DFT results

ZrTi2Sn2Se10, neutral titanium-site vacancy in a sheet, simulation box of 30 atoms by HSE06 (remark: doubtful: the run may have ended in a false, metastable or unconverged electronic or spin state) -> work function φ 6.2 eV
Ag2Cu5 (10-11) (R-3m, #166), d_slab = 11.5 Å by r2SCAN+SOC -> work function φ 4.5 eV